DFT-PBEsol gives Pb₅ZnSe₆ (C2/m, monoclinic) (remark: doubtful) a hole effective mass (harmonic mean over directions) of 0.265 m0.